RPBE predicts that C at the coincidence interface of Ir(111) with β-Si3N4(0001) (one solute atom per 1.60 nm², matched at 25:3 surface cells, rotated by 30°, Si3N4 strained by 3.2% and 3.2%) (remark: not checked against measurements; an idealized interface, with no sites tried inside the Si3N4; may include a gain of the host's own) has a solute binding energy at the most stable site relative to an interstitial site in bulk Ir, negative if bound of -2.85 eV.